First-principles data

| compound | symmetry | method | remark | relative energy E_rel (reference: Cmmm structure) [meV/atom] |
|---|---|---|---|---|
| WMn | Pm-3m, No. 221 | r2SCAN | not the ground state; doubtful: it includes the strain energy of another functional's geometry | 50.12 |